Simulation summary

ZrCu2Sn (space group P63/mmc), Ta substituting for Zr, 1 in 8
functional: TASK
density of states within about 0.4 eV of the Fermi level: 0.334 states/eV per atom

Y5Au4Al (space group P4/mmm), (101) surface, 13.9 Å film
functional: DFT-PBEsol
surface energy: 1.5 J/m²

Cs₂SrSn₂S₄ (cesium strontium tin sulfide) (space group C2/m, no. 12), Al_Sn center, 1 out of 6
functional: DFT (LDA)
remark: doubtful: it includes the strain energy of another functional's geometry
substitution energy: -0.6 eV

Ti₂Ru₃Sb₂ (titanium ruthenium antimonide) (space group R3m, no. 160)
functional: SevenNet-0 (machine-learned potential)
formation energy: -0.6 eV per atom

MgLaCu₂ intermetallic, (101̄0) thin film, about 8 Å thick, with cobalt in place of the outermost copper
functional: DFT-r2SCAN
calculated band gap: 0.0 eV

Zr₂Ta₃Ir intermetallic (space group P6₃/mmc, no. 194), (101̄0)-oriented surface, 14.3 Å slab
functional: TASK
density of states within about 0.2 eV of the Fermi level: 0.797 states/eV per atom

Cd5Hg3Te8 (space group P-4)
functional: DFT (LDA)
remark: doubtful: it includes the strain energy of another functional's geometry
formation energy: -0.3 eV per atom

ScTiN (scandium titanium nitride) (space group Pnma, no. 62), (1 0 0)-oriented surface, 10.6 Å slab
functional: r²SCAN+D3(BJ)
remark: doubtful: the cells may differ in a second way, such as a distortion that only some of them made, so their differences needn't come from the stated change
surface energy: 2.1 J/m²

Ga₄NP₂As (space group Pmm2, no. 25)
functional: DFT-HSE06
calculated widest gap near the Fermi level: 0.992 eV
calculated gap between filled and empty levels: 0.992 eV

Bi2Si3O9 (space group P63/m), Y substituting for Bi, 1 in 4
functional: AM05
remark: doubtful: it includes the strain energy of another functional's geometry
substitution energy: -5.6 eV

lithium orthoniobate (Li₃NbO₄) (space group Pmn2₁, no. 31)
functional: SevenNet-0 (machine-learned potential)
remark: without LO-TO splitting
highest zone-center phonon frequency: 779 cm⁻¹

BaSrPt (space group P3m1), (11-20) surface, 6.6 Å film
functional: DFT-PBEsol
calculated band gap: 0.0 eV

Li₂MgIrO₄ (lithium magnesium iridium oxide) (space group P2/m, no. 10), V_Mg× center, 32-atom supercell
functional: DFT-PBEsol
density of states within about 0.4 eV of the Fermi level: 0.401 states/eV per atom
spin polarisation near the Fermi level: -25.20 %
net spin moment of the cell: 4.886 μB
largest spin moment on one atom: 0.669 μB

RuTlTeO6 (space group P312), (11-20) surface, 10.5 Å film
functional: HISS
net magnetic moment: 0.0 μB per atom

Ra₂GeO₄ (space group I4/mmm, no. 139), (1 0 0)-oriented surface, 10.1 Å slab
functional: DFT-PBEsol
surface energy: 0.9 J/m²

La₃Cu₂Sn₂ intermetallic (space group Immm, no. 71), (1 0 0)-oriented surface, 8.8 Å slab
functional: DFT (LDA)
net magnetic moment: 0.0 μB per atom